Computed values

Compound  Space group  System  Functional  Remark  Result
AgNiTe₂  R3̄m  -  DFT (LDA)  -  DOS within ~0.4 eV of EF 0.570 states/eV per atom
Ba₅Ga₂Sb  Fmmm  -  DFT-HSE06  -  DOS within ~0.4 eV of EF 0.736 states/eV per atom
Hf₂CoNi₆  C2/m  (001) surface plane, 11.9 Å thick layer  DFT-r2SCAN  -  DOS within ~0.2 eV of EF 0.932 states/eV per atom; degree of spin polarisation around EF -36.56 %; largest atomic spin magnetic moment 1.514 Bohr magnetons
ZrTi2Te4  C2/m  -  TASK  -  DOS within ~0.2 eV of EF 0.645 states/eV per atom
Zr₄CoNi  I422  neutral point defect Co(Ni), pure-element reservoirs, 24-atom supercell  DFT-HSE06  doubtful: it includes the strain energy of another functional's geometry  E_form 0.77 eV
Ta₂W₃S₅Se₅  Cm  neutral point defect S(Se) (site 1 of 5), pure-element reservoirs, 30-atom supercell  rVV10  -  E_form -0.63 eV
NbOsSb  F4̄3m  neutral point defect Os(Sb), simulation box of 24 atoms  DFT-r2SCAN  -  average nearest-neighbor outward relaxation at the defect site -0.106 Å; maximum host-atom displacement 0.106 Å
Ga3AlPAs3  P3m1  neutral Ga vacancy (next to 3 As and 1 P), 32-atom cell, from the pure elements  PBEsol+D3  doubtful: it includes the strain energy of another functional's geometry  E_form 3.53 eV
SnO₂  P6₃/mmc  -  DFT-PBEsol  doubtful  direction-averaged hole mass mh (harmonic mean) 3.418 m_e
LaCoC₂  Cc  -  DFT-r2SCAN  -  formation energy from the elements -0.37 eV/atom
W2S3Te  C2/m  -  DFT (LDA)  -  direction-averaged hole mass mh (harmonic mean) 0.747 m_e
CdHgSSe  P3m1  -  DFT-HSE06  -  calculated Eg 0.76 eV
KH₂N  P2₁2₁2  neutral point defect Nᵢ, simulation box of 32 atoms  DFT (LDA)  -  net spin magnetisation per cell 1 Bohr magnetons; largest atomic spin magnetic moment 0.295 Bohr magnetons
Ti₂RhPtCu₂Al₂  P4̄m2  -  r²SCAN+SOC  -  DOS within ~0.4 eV of EF 0.526 states/eV per atom
La₂AgAl₇  P4̄m2  neutral point defect La(Al) (site 2 of 5), pure-element reservoirs, 40-atom supercell  PET-OMAD-S (machine-learned potential)  -  E_form 1.41 eV
Na₂SnF₆  P3̄1m  point defect O(F), substituted fraction x = 1/36  DFT-PBEsol  -  substitution energy 3.83 eV
LiBC  P63/mmc  (11-20) surface, 5.5 Å film  DFT-PBEsol  -  calculated lowest direct band-gap energy E_dir 0.911 eV
Sc4HfTiO10  Amm2  -  DFT-r2SCAN  -  mean interatomic distance between hafnium and its 6 nearest neighbouring atoms 2.079 Å
rock salt PbPo  -  (110) surface plane, 13.9 Å thick layer  DFT-r2SCAN  -  ionisation energy 4.71 eV
MoSi2O6  C2/c  (001) surface, 7.3 Å film  vdW-DF-cx  -  electron affinity 5.75 eV
BeP₂  P4₁2₁2  (001) surface plane, 17.0 Å thick layer  HSEsol  -  calculated Eg 2.00 eV
TiNiSnS₃  P2₁/m  two-dimensional (2D) nanosheet, 3 monolayers  r²SCAN+rVV10  -  mean NN distance 2.370 Å; thickness between the outermost atoms 18.96 Å; average layer-to-layer distance 6.544 Å
W₄Mo₂C₃  Cm  (010) surface plane, 4.5 Å thick layer  DFT-r2SCAN  -  mean NN distance 2.051 Å; height difference between the highest and lowest nuclei in the film 3.079 Å; shortest nearest-neighbor distance 2.023 Å
Mg₂Rh₂Si  P4/mbm  (100) surface plane, 12.1 Å thick layer  r²SCAN+SOC  doubtful: it includes the strain energy of another functional's geometry  γ_surf 1.95 J m⁻²
ZrGaSe  P4/nmm  neutral point defect Gaᵢ, simulation box of 24 atoms  DFT (LDA)  -  DOS within ~0.4 eV of EF 0.290 states/eV per atom
In₃Ga₃P₂As₄  P3m1  point defect Si(In) (next to 4 P), substituted fraction x = 1/9  r²SCAN+D3(BJ)  doubtful: it includes the strain energy of another functional's geometry  substitution energy 1.13 eV
ScPd2Ga  Fm-3m  (110) surface, 6.7 Å film  DFT-r2SCAN  -  DOS within ~0.2 eV of EF 0.621 states/eV per atom
Cd₃HgSe₂Te₂  Amm2  neutral point defect V(Se) (next to 2 Cd and 2 Hg), pure-element reservoirs, 32-atom supercell  SevenNet-0 (machine-learned potential)  doubtful  E_form 1.51 eV
ScTiIr  Pnma  (100) surface plane, 9.7 Å thick layer  DFT-r2SCAN  -  calculated Eg 0.00 eV
TiHf₅C₅N  P2/m  neutral point defect Cᵢ, simulation box of 24 atoms  DFT-r2SCAN  -  maximum host-atom displacement 0.325 Å
Fe₂Co₃Pt₂  C2/m  -  DFT-r2SCAN  doubtful: it relaxed to a cell whose proportions differ from the given one's by over 8%  calculated Eg 0.00 eV
Li₂BaSiSSe₃  Cm  point defect Sb(Se) (site 1 of 2), substituted fraction x = 1/12  AM05  -  net spin magnetisation per cell 0.998 Bohr magnetons; largest atomic spin magnetic moment 0.257 Bohr magnetons